First-principles data

Q: What does DFT-r2SCAN give for the (1 0 0) surface of Na$_{3}$O(OH) in Pnma?
A: The surface energy σ is 0.48 J m-2.

Task: estimate the DFT-r2SCAN result for the (1 0 0) surface of TiSi$_{11}$N$_{16}$ in Pm.
Answer: surface energy σ 2.44 J m-2

Task: estimate the r²SCAN+rVV10 result for the (1 0 0) surface of inverse perovskite Ba$_{3}$SiO.
Answer: surface energy σ 0.58 J m-2

Q: What does RPBE give for the (010) surface of Cu6Sn5 in C2/c?
A: The surface energy σ is 0.59 J m-2.